Sc2S (space group P4/nmm, No. 129), neutral oxygen in an interstitial position, 24-atom host supercell, S-rich regime by MACE-MPA-0 (machine-learned potential) -> energy of formation -5.85 eV
HfZr6In (space group P4/mmm, No. 123), neutral zirconium vacancy (next to 4 Hf and 8 Zr), 32-atom simulation cell, with respect to the elemental phases by PBEsol -> energy of formation 2.58 eV
LaNi6Cu6 (space group C2/m), neutral Ni vacancy (10-fold site), 26-atom cell, from the pure elements by HSE06 (remark: doubtful: it includes the strain energy of another functional's geometry) -> energy of formation 1.01 eV
Pt4Pd3Al (space group I4/mmm, No. 139), neutral aluminum-on-palladium antisite (next to 4 Pd and 8 Pt), 32-atom simulation cell, with respect to the elemental phases by HSE06 (remark: doubtful: it includes the strain energy of another functional's geometry) -> energy of formation -2.87 eV
Ga4Al3As7 (space group C2, No. 5), neutral arsenic vacancy (site 4 of 4), 56-atom simulation cell, with respect to the elemental phases by HSE06 (remark: doubtful: it includes the strain energy of another functional's geometry) -> energy of formation 4.31 eV
ordered Mg0.5Cd0.5O (space group I-42d, No. 122), neutral magnesium vacancy, 32-atom simulation cell, with respect to the elemental phases by r2SCAN -> energy of formation 9.17 eV
Sr4MoVO8 (space group Cmmm, No. 65), neutral strontium vacancy (site 2 of 2), 28-atom simulation cell, with respect to the elemental phases by r2SCAN -> energy of formation 4.18 eV
Y2Pd2Ga3 (space group C2/m, No. 12), neutral palladium-on-yttrium antisite, 28-atom simulation cell, with respect to the elemental phases by PBEsol -> energy of formation 1.37 eV
CdHg2ZnTe4 (space group R3m, No. 160), neutral mercury-on-tellurium antisite (next to 3 Cd and 1 Hg), 32-atom simulation cell, with respect to the elemental phases by LDA (remark: doubtful: it includes the strain energy of another functional's geometry) -> energy of formation 2.80 eV
ZnAl (space group P4/nmm, No. 129), neutral carbon in an interstitial position, 32-atom host supercell, Al-rich regime by r²SCAN+rVV10 (remark: doubtful) -> energy of formation 1.31 eV
Sn2GeSi9 (space group P1, No. 1), neutral tin vacancy (next to 4 Si), 24-atom simulation cell, with respect to the elemental phases by PBEsol (remark: doubtful) -> energy of formation 2.81 eV
TiPt6In (space group P4/mmm), neutral Ti vacancy, 32-atom cell, from the pure elements by vdW-DF2 (remark: doubtful: it includes the strain energy of another functional's geometry) -> energy of formation 2.73 eV